Calculated properties

| crystal | symmetry | system | theory | remark | result |
|---|---|---|---|---|---|
| Si7Sn3 | I-4m2 | - | hybrid DFT (HSE06) | - | volume 24.0 Å³/atom |
| GaO6Y3 | Cmc21 | at a pressure of 8 GPa | hybrid DFT (HSE06) | - | longest distance from Ga to its first shell of neighbours 1.856 Å; change in volume -4.734 % |
| RbAgPo | P4/nmm | - | PET-MAD-S 1.6 (machine-learned potential) | - | formation energy -0.62 eV/atom |
| AlTi2Zr3 | P4/mmm | - | hybrid DFT (HSE06) | without LO-TO splitting | highest zone-center phonon 279 cm-1 |
| N2Nb3 | R-3c | - | vdW-DF3-opt2 | - | formation energy -1.18 eV/atom |
| CSc3 | R-3m | - | DFT (PBEsol) | - | resistivity at 300 K 77.1 μΩ cm |
| AlAs2In6P5 | R3m | - | hybrid DFT (HSE06) | - | calculated band gap 1.15 eV |
| In2O7Si2 | C2/m | -2% [001] uniaxial strain | DD-PBE0 | doubtful: the step to a band edge, which was taken from another method's bands, may not hold here | calculated band gap 6.18 eV |
| Ag2CdGeS2Te2 | Fmm2 | - | DFT (r2SCAN) | - | volume 27.4 Å³/atom |
| Ba2NiCuAs2 | P-6m2 | - | DFT (PBEsol) | doubtful | resistivity from phonons at 300 K (in the basal plane) 24.50 μΩ cm; resistivity from phonons at 300 K (along c) 3083 μΩ cm; electron-phonon coupling constant λ 0.553; electrons' mean free path at 300 K 8.458 nm |
| MgAu3In2 | P-3m1 | - | DFT (PBEsol) | doubtful: it relaxed to a cell whose proportions differ from the given one's by over 8% | lowest optical phonon at the zone centre (negative if imaginary) 29.60 cm⁻¹ |
| Co6ZnGaPb4 | P6/mmm | - | HSE12s | doubtful: the cell isn't fully relaxed | density of states within about 0.4 eV of the Fermi level 0.380 states/eV per atom; spin polarisation near the Fermi level -4.22 %; largest spin moment on one atom 2.144 μB |
| AgCu4Ti | F-43m | - | hybrid DFT (HSE06) | - | formation energy 0.02 eV/atom |
| ILi6NO5 | F-43m | - | DFT-LDA | - | volume 10.4 Å³/atom |
| Cu2GaIn | P4/mmm | - | DFT (r2SCAN) | - | density 8.442 g/cm³; mean distance to the nearest neighbour 2.649 Å; lattice constant a 3.187 Å; lattice constant c 6.035 Å; mean distance from the Cu site to its 13 nearest neighbours 2.852 Å |
| Al4NP3 | Amm2 | under biaxial strain of -0.75% in the (001) plane | DFT (PBEsol) | - | energy relative to the unstrained cell 0.814 meV/atom; mean in-plane stress, positive in tension -1.013 GPa |